Q: What does r²SCAN ΔSCF on r²SCAN+rVV10 geometries give for an N atom (in C10H24MoN3; bonded to 2 C and Mo) of the adsorbed product of the step Si-H* + Mo(NtBu)2(NMe2)2 → Si-Mo(NtBu)2(NMe2)* + HNMe2 on Si(100)-(2×1), with one H on each dimer atom (coverage 0.85 per nm²) (remark: not checked against measurements; the product may have lower forms)?
A: The core-level N 1s binding-energy shift (relative to N bonded to 2 C and Mo in gaseous Mo(NtBu)2(NMe2)2) is 0.13 eV, the initial-state part of the N 1s shift (relative to N bonded to 2 C and Mo in gaseous Mo(NtBu)2(NMe2)2) is 1.56 eV and the final-state (screening) part of the N 1s shift (relative to N bonded to 2 C and Mo in gaseous Mo(NtBu)2(NMe2)2) is -1.43 eV.

Q: What does PBE0-D3(BJ)//ωB97X-D3(BJ) give for the gas-phase dissociative ionization e⁻ + NEtMe2 → (CH3)2NCHCH3 + H⁺ + 2 e⁻ (parent molecule: ethyldimethylamine)?
A: The reaction threshold energy from thermochemistry at 0 K is 17.31 eV.

Task: estimate the RPBE on rescaled rev-vdW-DF2 geometries result for Al in place of one Si atom in the top plane of the Si-terminated tetragonal WSi2(112) surface (remark: the same calculation in rev-vdW-DF2 missed its lab check on pure metals).
Answer: reaction energy ΔE for host + Al(s) → Al-substituted host + Si(s) -0.28 eV and ΔE_seg (this site minus the equivalent site at 4.4 Å depth) -0.47 eV

Q: What does r²SCAN with semicore states give for a Zn atom (bonded to 4 O at 1.88 to 2.02 Å) in amorphous In-Ga-Zn oxide (In:Ga:Zn = 1:3:6) (defect-free, quenched sample 4) (remark: such values missed their lab check; a learned potential made the glass)?
A: The ⁶⁷Zn quadrupolar coupling constant C_Q is 13.8 MHz.

Task: estimate the r²SCAN+rVV10//rev-vdW-DF2 result for the reaction Mo(CH2CHCH2)Cp(CO)2* → Mo(cyclo[CCHCHCHCH])(CH2CHCH2)(CO)2* + H* on Mo(110) precovered with 1.1 (Cp) per nm² (A = 1.75 nm²) (remark: the same calculation in rev-vdW-DF2 missed its lab check on clean surfaces' barriers).
Answer: ETS relative to the gas-phase reactant -4.75 eV and coverage-induced shift of the transition-state energy from its clean-surface value, both relative to the gas phase -0.10 eV

Q: What does r²SCAN-D4//ωB97X-D3(BJ) give for the gas-phase dissociative ionization e⁻ + WO2(NMe2)2 → WO(NMe2)2 + O⁺ + 2 e⁻ (remark: not checked against measurements)?
A: The reaction threshold energy from thermochemistry at 0 K is 21.13 eV.

Q: What does r2SCAN give for Ga-substituted wurtzite AlN (83.3% cation-site substitution) (σ = 0, Ga40Al8N48 SQS (one configuration), homogeneous P reversal, wurtzite → h-BN-like → inverted wurtzite) (remark: the same calculation in r2SCAN+rVV10 missed its lab check; real films switch at far lower fields)?
A: The intrinsic coercive field from max. dE/dP along the path, forward switching is 41.8 MV/cm and the intrinsic Ec from the steepest slope of the path (backward) is 41.7 MV/cm.

Q: What does HSE06 on r²SCAN geometries give for an In atom (with a share of the trapped electrons; neighbours O at 2.14, 2.20, 2.20 and 2.47 Å; nearest metal Ga at 2.60 Å; 1.71 Å from the defect) at an O vacancy (charge 0; the missing O was bonded to 1 In and 2 Ga; nearest metals Ga at 1.5 Å, In at 1.7 Å, Ga at 2.5 Å, Zn at 3.3 Å and In at 3.4 Å) in low-density amorphous InGaZnO4 (5.53 g/cm³) (remark: such values missed their lab check, which had only other elements; a learned potential made the glass)?
A: The ¹¹⁵In NQCC (C_Q) is 393 MHz and the electric-field-gradient (EFG) asymmetry η is 0.33.

Task: estimate the ωB97M-V//ωB97X-D3(BJ) result for the gas-phase abstraction Ni(acac)2 + OH → Ni(CH3C(O)CHC(CH2)O)(acac) + H2O (acac: acetylacetonate) (remark: this method missed its lab check on transition metals' reaction enthalpies; a ground state's spin is unsure).
Answer: enthalpy of reaction at 298 K -95.7 kJ/mol, ΔrG(100 °C, 1 bar) -97.7 kJ/mol, ΔrG(200 °C, 1 bar) -98.5 kJ/mol, ΔrG(300 °C, 1 bar) -99.4 kJ/mol and ΔrG(400 °C, 1 bar) -100.4 kJ/mol

Task: estimate the PBEsol ΔSCF on r²SCAN+rVV10 geometries result for a Si atom (in H7HfIN3Si; bonded to 2 H, N and I) of the adsorbed product of the step Hf-N-H* + SiH2I2 → Hf-N-SiH2I* + HI (earlier: HfCl4 binds at N-H and loses Cl as HCl, then NH3 replaces the grafted group's Cl with NH2, releasing HCl (three times)) on β-Si3N4(0001) with 6.0 NH2 and 6.0 NH per nm² (coverage 0.67 per nm²) (remark: its lab check passed, but had no case like this; the product may have lower forms).
Answer: silicon 2p3/2 ionisation energy referred to the adsorbate-free surface's vacuum level after calibration against a single measured line 104.91 eV and ΔBE(Si 2p3/2) vs. the substrate peak 0.36 eV

Task: estimate the LAK on r²SCAN geometries result for an In atom (neighbours O at 2.02, 2.06, 2.15 and 2.17 Å; H at 2.40 Å; nearest metal In at 3.20 Å; 2.4 Å from the defect) at an O vacancy holding one H (charge 0; as H on metal; the missing O was bonded to 2 In, 1 Ga and 1 Zn; nearest metals Ga at 1.9 Å, In at 2.4 Å, Zn at 2.5 Å, In at 2.6 Å and In at 3.6 Å) in amorphous In-Ga-Zn oxide (In:Ga:Zn = 3:2:1) (remark: a learned potential made the glass; it may ionize in a larger cell; this form is never the stable one in HSE06).
Answer: s-orbital spin population in the atom's PAW sphere 0.002 electrons, atomic p spin population (PAW sphere) 0.005 electrons and atomic d spin population ρd within the PAW radius 0.003 electrons

Task: estimate the RPBE result for a 3-atom Sb cluster on bare tetragonal W2N(001), of the β-Mo2N type (lowest form found, unreacted with the surface) (remark: the same calculation in r2SCAN+rVV10 missed its lab check; the surface is metastable, as it has a lower form).
Answer: energy gain per atom on clustering of isolated adatoms (positive if clustering is favourable) -0.75 eV, ΔE for detaching one adatom to infinite separation on the surface -0.17 eV and per-atom atomization energy of the supported cluster, to free atoms and the bare surface 3.44 eV

Task: estimate the r2SCAN result for a Zn atom (with a share of the trapped electrons; neighbours O at 1.92, 1.96 and 1.98 Å; nearest metal Ga at 2.41 Å; 2.19 Å from the defect) at interstitial H (charge -1; as a hydroxyl; nearest metals Zn at 2.2 Å, Zn at 2.4 Å, Zn at 2.4 Å, Ga at 2.6 Å and In at 2.9 Å) in amorphous phase of In-Ga-Zn-O with 1:1:4 cation stoichiometry (remark: a learned potential made the glass; it may ionize in a larger cell; metals trap two of the electrons, and in HSE06 such forms are almost never as stable as charge +1).
Answer: defect-induced increase in the s-electron population of the atom's sphere 0.07

Q: What does r²SCAN-D4//ωB97X-D3(BJ) give for an intermediate of the gas-phase ligand exchange Ru(Me-amd)2(CO)2 + AlH3 → RuH(Me-amd)(CO)2 + AlH2(Me-amd) (singlet, with both the old and the new bonds; Me-amd: N,N'-dimethylacetamidinate) (remark: not checked against measurements)?
A: The enthalpy change from the free reactants at 298 K is -217.0 kJ/mol.

Q: What does HISS give for a gold interstitial defect in monoclinic HfO2 (P21/c) (spin state with total moment 0 μB for defect charge +3 and 1 μB for defect charge +2) (remark: one charge is never the lowest (negative U); such values missed their lab check)?
A: The luminescence band width at 0 K for capture of an electron by the defect with charge +3 is 0.70 eV.

Task: estimate the HSE06 + Boltzmann transport with a constant mean free path result for orthorhombic BaZn5 intermetallic (Cmcm) (r²SCAN geometry, cell setting with c < b < a) (remark: the same calculation in r2SCAN missed its lab check).
Answer: 295 K Hall concentration (unsigned, from the mean Hall coefficient) 1.58 ×10²² cm⁻³ and ratio of Hall mobility to mean free path (in nm) at 295 K 2.05 cm² V⁻¹ s⁻¹